Calculated properties

## Ga2TeSe in P3m1
r2SCAN+D3(BJ) results
remark: doubtful
density: 5.259 g/cm³

## ordered MoSe0.5Te1.5 in P3m1
HSE06@PBE results
theoretical smallest direct gap: 1.240 eV